formula; symmetry; system; theory; remark; defect formation energy [eV]
trigonal Mg4Sn3Ge3O16; P3m1; neutral Mg vacancy (site 2 of 4), relative to the pure elements, supercell of 26 atoms; DFT-LDA; doubtful: it includes the strain energy of another functional's geometry; 10.39
CaYPd6; P4/mmm; neutral Ca vacancy, 32-atom cell, from the pure elements; MACE-MPA-0 (machine-learned potential); -; 3.63
trigonal Mg3Pd4In2; P-3m1; neutral In vacancy, relative to the pure elements, supercell of 36 atoms; GGA-PBEsol; -; 2.28
trigonal W2TiSi2C5; P3m1; neutral W vacancy (site 1 of 2), relative to the pure elements, supercell of 40 atoms; OFR2; doubtful: it includes the strain energy of another functional's geometry; 2.10
hexagonal CaCu2Zn3; P6/mmm; neutral Zn antisite on the Cu site, relative to the pure elements, supercell of 36 atoms; r²SCAN; -; -0.10
cubic ScPdCuSn; F-43m; neutral Pd antisite on the Cu site, relative to the pure elements, supercell of 32 atoms; r²SCAN+D3(BJ); -; -0.96
monoclinic Li3Tl2Br5; C2/m; neutral Br vacancy (site 3 of 3), relative to the pure elements, supercell of 30 atoms; r²SCAN; -; 3.58
trigonal In2Ga4P3Sb3; P3m1; neutral P vacancy (next to 1 Ga and 3 In), relative to the pure elements, supercell of 48 atoms; r²SCAN; -; 2.75
Ba2SrAu6; P-31m; neutral Sr-on-Ba antisite, 27-atom cell, from the pure elements; r²SCAN+D4; -; 0.09
tetragonal Rh3NiAl4; P4/mmm; neutral Al antisite on the Ni site, relative to the pure elements, supercell of 32 atoms; r²SCAN; -; 1.60
trigonal SnGe2Te3; P3m1; neutral O interstitial defect, relative to the pure elements, supercell of 24 atoms; r²SCAN+rVV10; -; -0.73
triclinic Mo3VS3Te5; P1; neutral S self-interstitial, relative to the pure elements, supercell of 24 atoms; rMS-RPBEl; doubtful: it includes the strain energy of another functional's geometry; 1.29
rhombohedral In2Ga5As6Sb; R3m; neutral Ga antisite on the In site (next to 4 As), relative to the pure elements, supercell of 42 atoms; SevenNet-l3i5 (machine-learned potential); -; -0.36
trigonal Pt2AgSe3; P-3m1; neutral Ag antisite on the Pt site (6-fold site), relative to the pure elements, supercell of 36 atoms; PET-OMat-S (machine-learned potential); -; 0.78
NiAs-type AlP; -; neutral H interstitial defect, 48-atom host supercell, P-rich regime; HSE; doubtful: it includes the strain energy of another functional's geometry; 0.81
triclinic ordered NbAs0.5P0.5; P1; neutral P antisite on the Nb site (site 1 of 4), relative to the pure elements, supercell of 24 atoms; r²SCAN; -; 4.02
tetragonal TiCoSi; P4/nmm; neutral Ti vacancy, relative to the pure elements, supercell of 24 atoms; GGA-PBEsol; -; 3.87
tetragonal ReSSe; I-4m2; neutral S antisite on the Se site, relative to the pure elements, supercell of 24 atoms; PET-OMat-S (machine-learned potential); -; 0.00
monoclinic SnGe3SeTe3; Pm; neutral Se antisite on the Te site (site 1 of 3), relative to the pure elements, supercell of 32 atoms; MACE-MPA-0 (machine-learned potential); -; -0.08
SnGeSi4; P-3m1; neutral Si-on-Sn antisite, 36-atom cell, from the pure elements; PET-OMat-S (machine-learned potential); -; -0.58
tetragonal Ba2TiRuO6; P4/mmm; neutral Ru antisite on the Ti site, relative to the pure elements, supercell of 40 atoms; r²SCAN+D3(BJ)-ATM; doubtful: it includes the strain energy of another functional's geometry; 6.90
Nb3Br8; -; neutral Br vacancy (site 2 of 4) in a sheet, 33-atom host supercell, Br-rich regime; rev-vdW-DF2; doubtful: it includes the strain energy of another functional's geometry; 3.79
monoclinic Ba2Pt8As; Cm; neutral As antisite on the Pt site (next to 1 As), relative to the pure elements, supercell of 33 atoms; r²SCAN; -; -0.08
trigonal Hf4SSe5Te2; P3m1; neutral Te antisite on the Se site (site 2 of 5), relative to the pure elements, supercell of 36 atoms; rev-vdW-DF2; -; 0.91
orthorhombic Al6As5Sb; Pmm2; neutral As antisite on the Sb site, relative to the pure elements, supercell of 48 atoms; PET-OMat-S (machine-learned potential); -; -0.78
orthorhombic HfSnO4; Pmmm; neutral O vacancy (next to 1 Hf and 2 Sn), relative to the pure elements, supercell of 24 atoms; HSE; doubtful: it includes the strain energy of another functional's geometry; 4.68
tetragonal Fe9Pt2Ni; P4/mmm; neutral Ni vacancy, relative to the pure elements, supercell of 48 atoms; r²SCAN; doubtful: it includes the strain energy of another functional's geometry; 1.81
monoclinic Co2AgCu2Al5; Cm; neutral Al vacancy (6-fold site), relative to the pure elements, supercell of 30 atoms; vdW-DF-cx; doubtful: it includes the strain energy of another functional's geometry; 2.69
trigonal TiSi2NbC4; P3m1; neutral C vacancy (next to 3 Si and 1 Ti), relative to the pure elements, supercell of 32 atoms; GGA-PBEsol; -; 1.97
triclinic Mg5Pd4In4; P-1; neutral Mg vacancy (site 1 of 2), relative to the pure elements, supercell of 26 atoms; GGA-PBEsol; -; 1.55
Ag15In4Sb; P4/mmm; neutral In vacancy (site 2 of 2), 40-atom cell, from the pure elements; GGA-PBEsol; -; 1.10
tetragonal CaMg14Zr; P4/mmm; neutral Zr antisite on the Mg site (site 1 of 5), relative to the pure elements, supercell of 32 atoms; r²SCAN; -; 0.09